Sr2(CN2)F2 in P-3m1, (01-13) surface / DFT-r2SCAN / surface energy σ 0.6 J/m^2
(13-1) AlMgCaNaSi4O12 surface in C2 / DFT-r2SCAN / surface energy σ 1.4 J/m^2
(210) Co4Fe5 surface in I4/mmm / DFT-r2SCAN / surface energy σ 2.8 J/m^2
(0001) Fe6LiGe6 surface in P6/mmm / DFT-r2SCAN / surface energy σ 1.3 J/m^2